With RPBE//r²SCAN+rVV10, we obtain for the reaction O-Mo(NtBu)2(NMe2)* + H2S → O-Mo(NtBu)2(SH)* + HNMe2 (co-reactant's ligand exchange; following O-H* + Mo(NtBu)2(NMe2)2 → O-Mo(NtBu)2(NMe2)* + HNMe2; the grafted Mo is bonded to one O of the surface) on α-cristobalite SiO2(101) with 4.9 single silanols per nm² (1.63 nm² cell) (remark: r2SCAN+rVV10 missed its lab check on barriers) an activation barrier (from an intermediate) of 0.13 eV, a transition-state energy (relative to the separated reactants) of 0.30 eV, a reverse barrier (from an intermediate) of 0.09 eV and an overall barrier (largest rise from any state to a later one, desorption included) of 0.46 eV.

Calculations on the reaction Si-H* + AsH3 → Si-AsH2* + H2 on H-terminated Si(110) (one H per top-layer Si atom) (1.25 nm² cell) with ωB97M-V//r²SCAN+rVV10 with a CCSD(T) cluster correction (remark: r2SCAN+rVV10 missed its lab check on barriers) yield a transition-state energy (relative to the separated reactants) of 2.24 eV.

With HSE06, we obtain for a Mo substitutional on Ga (Mo(Ga)) in β-gallium oxide (in its lowest form at each charge) (remark: the supercell may bias an open shell's anisotropy; not checked against measurements) a change in formation energy at a hydrostatic volume change of -1.5% (charge +1, Fermi level at the valence band top) of 81 meV, a change in formation energy at a hydrostatic volume change of +1.5% (charge +1, Fermi level at the valence band top) of -78 meV, a change in formation energy at -2% biaxial strain in the (001) plane (charge +1, Fermi level at the valence band top) of 140 meV, a change in formation energy at +2% biaxial strain in the (001) plane (charge +1, Fermi level at the valence band top) of -58 meV, a change in formation energy at -1% strain under uniaxial stress along [100] (charge +1, Fermi level at the valence band top) of 4 meV and a change in formation energy at +1% strain under uniaxial stress along [100] (charge +1, Fermi level at the valence band top) of -1 meV.

Calculations on a vacancy of P in zinc-blende GaP (F-43m) (charge 0, spin 1/2, about Cs symmetry, nucleus: Ga with 4 P at 2.36 to 2.37 Å, 3.92 Å from the atom with the most spin, mean of 2 alike) with HSE06 (remark: this charge is never the stable one; the isotropic part lacks core polarization) yield a principal ⁶⁹Ga hyperfine value (smallest in size) of 55.3 MHz, a principal ⁶⁹Ga hyperfine value (middle in size) of 56.2 MHz and a principal ⁶⁹Ga hyperfine value (largest in size) of 66.3 MHz.